DFT results

IrCuZn2 (Pmmn) was studied in DFT-r2SCAN, where its magnitude of C_Q(Zn) equals 7.13 MHz and its highest Zn NQR frequency equals 2.12 MHz.